Simulation summary

polar orthorhombic (Pca21) ZrO2, clamped to the polar phase's (001) plane at +3% biaxial strain, in its own lowest orientation; r2SCAN+rVV10; average Bader charge of Zr: 2.69 e; average Bader charge of O: -1.35 e
50 cation% Zr-substituted m-phase HfO₂ (P21/c) with sequential dopant filling of contiguous cation layers stacked along the a direction of the polar phase, supercell of Hf₁₆Zr₁₆O₆₄, σij = 0 for all components; r2SCAN+rVV10; average Bader charge of Zr: 2.68 e; average Bader charge of Hf: 2.72 e; average Bader charge of O: -1.35 e
O-deficient t-ZrO₂ (P42/nmc) with 3.12% of O sites vacant and uncompensated, supercell of Zr₃₂O₆₂, σij = 0 for all components; r2SCAN+rVV10; average Bader charge of Zr: 2.62 e; average Bader charge of O: -1.35 e
tetragonal-phase ZrO₂ (P42/nmc) with substitutional nitrogen on 3.12% of the anion sublattice and 1.56% of oxygen sites left empty as compensating vacancies, Zr₃₂O₆₁N₂ supercell in its lowest-energy orientation, clamped to the +2% biaxially strained (111) plane of the polar phase; r2SCAN+rVV10 (remark: the tetragonal cell is distorted, and is tetragonal only on average); average Bader charge of Zr: 2.68 e; average Bader charge of O: -1.35 e; average Bader charge of N: -1.75 e